Simulation summary

Formula; Space group; System; Functional; Remark; Result
SrZn2InGa; I4mm; (100) surface, 4.4 Å film; r2SCAN+SOC; -; calculated band gap 0.0 eV
CaLa2Ag6; P6/mmm; -; OFR2; -; density of states within about 0.2 eV of the Fermi level 0.746 states/eV per atom
wurtzite-derived MgGeN2; -; As-for-Mg substitution, 12.5% As-doped; PBEsol; -; "net spin moment of the cell 1 μB; largest spin moment on one atom 0.232 μB"
(110) Ti2Ni2AlBi surface; I-42d; 6.2 Å thick film; PBEsol; -; "mean distance to the nearest neighbour 2.422 Å; distance between the film's outermost nuclei 4.752 Å; shortest distance between two atoms 2.340 Å"
(101) TaNb2Mo3 surface; P4/mmm; 9.1 Å thick film; HSE06; -; density of states within about 0.2 eV of the Fermi level 0.649 states/eV per atom
Hf3GaC; Cmcm; Mn substituting for Hf (14-fold site), 5.56% Mn; PBEsol; -; spin polarisation near the Fermi level 0.53 %
Ba4Pd3; I-43d; neutral Pd monovacancy, 28-site supercell; HSE06; -; density of states within about 0.4 eV of the Fermi level 0.503 states/eV per atom
HfZr5N5; C2/m; -; PET-OMat-S (machine-learned potential); without LO-TO splitting; highest zone-center phonon 516 cm⁻¹
SrAuBi; P63mc; neutral Bi monovacancy, 24 atoms per supercell, pure elements as reference; LDA; doubtful: it includes the strain energy of another functional's geometry; formation energy 2.4 eV
ordered CdS0.2Te0.8; I-4m2; neutral Te interstitial, 30 atoms per supercell, pure elements as reference; SevenNet-l3i5 (machine-learned potential); -; formation energy 1.5 eV
LaAgSeTe; R-3m; Bi-for-Se substitution, substituted fraction x = 1/8; r2SCAN; -; "lattice constant a 4.837 Å; lattice constant c 35.90 Å; mean distance from the doped site to its 4 nearest neighbours 3.101 Å; change in volume per atom 1.841 %"
(010) La4N2O3 surface; C2/m; 5.5 Å thick film; EV93; -; electron affinity 1.8 eV
AgNCS; P21/m; -; r2SCAN; -; electron effective mass 0.60 electron masses
Ti3MnRh2; P4/mmm; Mo substituting for Ti (14-fold site), 1 in 12; PET-OMat-S (machine-learned potential); -; substitution energy 1.5 eV
ordered W0.25Mo0.75C; Pmn21; -; PBEsol; -; volume 10 Å³ per atom
(10-10) Y3RhGa3Sn2 surface; P-62m; 18.6 Å thick film; r2SCAN+SOC; -; work function 3.5 eV
LaIrAl; -; (010) film, about 8 Å thick (on the ordered crystal's own axes), with Sb for the outermost Al; MS0; -; work function 3.4 eV
WO3; P4/nmm; Lu-for-W substitution, substituted fraction x = 1/8; PBEsol; doubtful: the moment doesn't fit the electron count, so bands are partly filled on this k-mesh; "net spin moment of the cell 1.96 μB; largest spin moment on one atom 0.810 μB"
BaCa2Mg2In2; R-3m; -; PBEsol; -; "elastic constant C33 37.86 GPa; elastic constant C44 19.01 GPa; Poisson's ratio (Hill average) 0.207; longitudinal speed of sound in a polycrystal 3.893 km/s; transverse speed of sound in a polycrystal 2.367 km/s; elastic Debye temperature 245.7 K"
Zr4In2N; I41/amd; -; PBEsol; -; bulk modulus 128 GPa
Ba3Mg3Cu2Au; P-6; -; PBEsol; -; formation energy -0.2 eV per atom
BaIrO3; P63mc; (11-20) surface, 11.4 Å film; PBEsol; -; density of states within about 0.2 eV of the Fermi level 0.484 states/eV per atom
(10-11) YCr2O6 surface; P-31m; 12.7 Å thick film; PBEsol; -; "density of states within about 0.2 eV of the Fermi level 0.390 states/eV per atom; spin polarisation near the Fermi level 99.17 %; largest spin moment on one atom 1.600 μB"
ordered In0.625Al0.375As; Cm; Zn-for-Al substitution (site 2 of 3), substituted fraction x = 1/6; PBEsol; -; substitution energy 1.0 eV
AcPtI; -; Br-for-I substitution in a sheet, 12.5% Br-doped; HSE12; -; ionization energy 5.0 eV
Cu2ZrTe3; C2/m; -; BEEF-vdW; -; density of states within about 0.4 eV of the Fermi level 0.126 states/eV per atom
ordered Cd0.25Zn0.25Hg0.5S0.25Te0.75; Amm2; -; MACE-MPA-0 (machine-learned potential); -; "transverse speed of sound in a polycrystal 1.523 km/s; elastic Debye temperature 159.5 K"
(001) Ta2W surface; I4/mmm; 9.8 Å thick film; WC; -; density of states within about 0.2 eV of the Fermi level 0.831 states/eV per atom
ordered Hg0.5Zn0.5S; Pm; neutral S monovacancy (site 2 of 6), 24-site supercell; HSE06; -; "calculated widest gap near the Fermi level 1.316 eV; calculated gap between filled and empty levels 1.316 eV"
NbCoC2; P4/mmm; -; PBEsol+DMFT; -; "largest lasting moment of a d shell in the paramagnet 0.203 μB; largest instantaneous moment of a d shell 1.617 μB; mass enhancement of the quasiparticles 1.269"
BaAuSn; -; thin film exposing the (11-20) face, about 12 Å thick, with germanium in place of the outermost tin; HSE06; -; work function 3.3 eV
HfZr2Fe4Co5; P1; -; PBEsol; -; magnetic moment 0.9 μB per atom